DFT results

With r2SCAN, we obtain for a Ga atom (bonded to 4 O at 1.77 to 1.89 Å) in amorphous In-Ga oxide (In:Ga = 1:2) (defect-free, quenched sample 5) (remark: such values missed their lab check; a learned potential made the glass; the sign means little, as η is near 1) a nuclear quadrupole coupling constant C_Q of ⁷¹Ga of -21.9 MHz and a quadrupolar asymmetry parameter η_Q of 0.91.
With r2SCAN, we obtain for a Ga atom (bonded to 5 O at 1.85 to 2.02 Å) in amorphous Ga-Zn oxide (Ga:Zn = 1:1) (defect-free, quenched sample 6) (remark: such values missed their lab check; a learned potential made the glass) a nuclear quadrupole coupling constant C_Q of ⁷¹Ga of -2.2 MHz and a quadrupolar asymmetry parameter η_Q of 0.81.
With LAK on r2SCAN geometries, we obtain for a Ga atom (bonded to 4 O; 3.59 Å from the defect) at interstitial H (charge -1; as H on metal; nearest metals Zn at 1.7 Å, In at 2.0 Å, In at 2.8 Å, Zn at 3.1 Å and Ga at 3.4 Å) in amorphous In-Ga-Zn oxide (In:Ga:Zn = 1:1:2) (remark: such values missed their lab check; a learned potential made the glass; usually not the lowest form at this charge) a nuclear quadrupole coupling constant C_Q of ⁷¹Ga of -17.7 MHz.
Calculations on a Ga atom (bonded to 4 O; 2.82 Å from the defect) at an O vacancy (charge +2; the missing O was bonded to 2 In, 1 Ga and 1 Zn; nearest metals Zn at 2.0 Å, Ga at 2.5 Å, In at 2.6 Å, In at 2.7 Å and Ga at 2.8 Å) in amorphous indium gallium zinc oxide with an atomic ratio of In:Ga:Zn = 2:1:2 with r2SCAN (remark: such values missed their lab check; a learned potential made the glass) yield a nuclear quadrupole coupling constant C_Q of ⁷¹Ga of 14.7 MHz and a quadrupolar asymmetry parameter η_Q of 0.44.
Calculations on a Ga atom (neighbours O at 1.87, 1.88, 1.89 and 2.05 Å; H at 1.74 Å; nearest metal In at 3.02 Å; 1.74 Å from the defect) at an O vacancy holding two H (charge 0; as two H on metals; the missing O was bonded to 1 In and 2 Ga; nearest metals Ga at 2.0 Å, In at 2.0 Å, Ga at 2.4 Å, Ga at 3.0 Å and Ga at 3.2 Å) in amorphous In-Ga oxide (In:Ga = 1:5) with LAK on r2SCAN geometries (remark: such values missed their lab check; a learned potential made the glass) yield a nuclear quadrupole coupling constant C_Q of ⁷¹Ga of 17.5 MHz and a quadrupolar asymmetry parameter η_Q of 0.43.
Calculations on a Ga atom (bonded to 4 O; 3.86 Å from the defect) at an O vacancy holding two H (charge 0; as two H on metals; the missing O was bonded to 1 In and 2 Ga; nearest metals Ga at 1.9 Å, Ga at 2.0 Å, In at 2.5 Å, In at 3.1 Å and In at 3.3 Å) in amorphous oxide of In and Ga in the atomic ratio 2:1 with LAK on r2SCAN geometries (remark: such values missed their lab check; a learned potential made the glass) yield a nuclear quadrupole coupling constant C_Q of ⁷¹Ga of 29.7 MHz.
With LAK on r2SCAN geometries, we obtain for a Ga atom (bonded to 4 O; 3.93 Å from the defect) at an O vacancy (charge 0; the missing O was bonded to 3 In and 1 Ga; nearest metals Ga at 1.6 Å, In at 2.1 Å, In at 2.6 Å, In at 2.6 Å and Ga at 3.6 Å) in amorphous oxide of In and Ga in the atomic ratio 1:1 (remark: such values missed their lab check; a learned potential made the glass) a nuclear quadrupole coupling constant C_Q of ⁷¹Ga of 20.1 MHz.
Calculations on a Ga atom (bonded to 4 O; 2.68 Å from the defect) at an O vacancy (charge +2; the missing O was bonded to 2 In and 1 Ga; nearest metals In at 2.3 Å, Ga at 2.7 Å, In at 2.8 Å, Ga at 3.1 Å and Ga at 3.3 Å) in amorphous In-Ga-Zn oxide (In:Ga:Zn = 1:4:1) with HSE06 on r2SCAN geometries (remark: such values missed their lab check; a learned potential made the glass) yield a nuclear quadrupole coupling constant C_Q of ⁷¹Ga of 29.0 MHz.
Calculations on a Ga atom (bonded to 4 O; 2.90 Å from the defect) at interstitial H (charge +1; as a hydroxyl; nearest metals Zn at 2.4 Å, Ga at 2.5 Å, Ga at 2.8 Å, Ga at 2.8 Å and Ga at 2.9 Å) in amorphous oxide of Ga and Zn in the atomic ratio 2:1 with HSE06 on r2SCAN geometries (remark: such values missed their lab check; a learned potential made the glass; includes a lasting rearrangement of the glass) yield a nuclear quadrupole coupling constant C_Q of ⁷¹Ga of 16.7 MHz.
Calculations on a Ga atom (bonded to 4 O at 1.83 to 1.88 Å) (the higher in coupling of 2 such) in amorphous Ga-Zn oxide (Ga:Zn = 1:2) (defect-free, quenched sample 6) with r2SCAN (remark: such values missed their lab check; a learned potential made the glass; the sign means little, as η is near 1) yield a nuclear quadrupole coupling constant C_Q of ⁷¹Ga of 12.2 MHz and a quadrupolar asymmetry parameter η_Q of 0.90.
Calculations on a Ga atom (bonded to 5 O; 3.15 Å from the defect) at interstitial H (charge +1; as a hydroxyl; nearest metals Ga at 2.3 Å, Ga at 2.4 Å, Ga at 2.6 Å, Zn at 2.6 Å and Ga at 3.1 Å) in amorphous oxide of Ga and Zn in the atomic ratio 5:1 with LAK on r2SCAN geometries (remark: such values missed their lab check; a learned potential made the glass) yield a nuclear quadrupole coupling constant C_Q of ⁷¹Ga of -11.9 MHz.
With HSE06 on r2SCAN geometries, we obtain for a Ga atom (bonded to 5 O; 3.81 Å from the defect) at an O vacancy holding two H (charge 0; as two H on metals; the missing O was bonded to 1 In and 2 Ga; nearest metals Ga at 1.8 Å, In at 2.2 Å, Ga at 2.4 Å, Ga at 3.4 Å and Ga at 3.8 Å) in amorphous indium gallium zinc oxide with an atomic ratio of In:Ga:Zn = 2:3:1 (remark: such values missed their lab check; a learned potential made the glass) a nuclear quadrupole coupling constant C_Q of ⁷¹Ga of -35.7 MHz.
Calculations on a Ga atom (bonded to 4 O; 3.36 Å from the defect) at an O vacancy holding one H (charge -1; as H on metal; the missing O was bonded to 2 In and 1 Ga; nearest metals Ga at 1.7 Å, In at 1.8 Å, In at 2.2 Å, Ga at 3.1 Å and Ga at 3.4 Å) in amorphous indium gallium zinc oxide with an atomic ratio of In:Ga:Zn = 3:2:1 with LAK on r2SCAN geometries (remark: such values missed their lab check; a learned potential made the glass; it may ionize in a larger cell; metals trap two of the electrons, and in HSE06 such forms are almost never as stable as charge +1) yield a nuclear quadrupole coupling constant C_Q of ⁷¹Ga of 20.4 MHz.
Calculations on a Ga atom (bonded to 4 O; to 5 O without the defect; 2.38 Å from the defect) at an O vacancy (charge +2; the missing O was bonded to 3 Ga; nearest metals Ga at 1.9 Å, Ga at 2.1 Å, Ga at 2.4 Å, Ga at 3.5 Å and Ga at 3.5 Å) in non-crystalline Ga2O3 with HSE06 on r2SCAN geometries (remark: such values missed their lab check; a learned potential made the glass) yield a nuclear quadrupole coupling constant C_Q of ⁷¹Ga of 35.0 MHz.